C10H4N4S4 [P21/c], at 6 GPa by r²SCAN+rVV10 → average electron effective mass 2.03 m_e
CaC2 [I4/mmm] by WC → average electron effective mass 0.43 m_e
MgBe4SSe4 [R3m], +3% biaxial strain in the (10-10) plane, other dimensions held by DFT-r2SCAN (remark: doubtful) → average electron effective mass 0.40 m_e
LaLi2KCl6 [R3] by DFT-HSE06 (remark: doubtful) → average electron effective mass 4.51 m_e
arsenic monosulfide (AsS) [C2/c], at 4.5 GPa by TASK → average electron effective mass 0.60 m_e
BaSrHfS4 [Cmmm], +1% biaxial strain in the (001) plane by DFT-PBEsol (remark: doubtful) → average electron effective mass 0.23 m_e
TlBi2S4Cl [C2/m], at 1.5 GPa by DFT-r2SCAN → average electron effective mass 0.31 m_e
C10H10Br2N2 [P-1] by HISS → average electron effective mass 1.81 m_e
TaYN2O [Ima2] by DFT-r2SCAN → average electron effective mass 0.52 m_e
chalcopyrite CuAlSe2 [I-42d], -0.5% uniaxial strain along [001] by DFT-PBEsol → average electron effective mass 0.11 m_e
C2H6N10O2 [P-1], at 3 GPa by rVV10 (remark: doubtful: two programs disagree under rVV10) → average electron effective mass 2.95 m_e
BiCaAsO6 [P312] by revTPSS → average electron effective mass 0.42 m_e